r2SCAN+DMFT at 600 K with no U on the anions, paramagnetic, at long wavelengths gives Cu2NiTiO4 (P2/m) (double counting: following, bands: r2scan, kelvin: 600, wavelength: 633) a long-wave refractive index by DMFT of 2.63.
PBEsol+DMFT at 600 K with no U on the anions, paramagnetic, at long wavelengths gives Mn2PtO6 (Pnnm) a long-wave refractive index by DMFT of 3.24.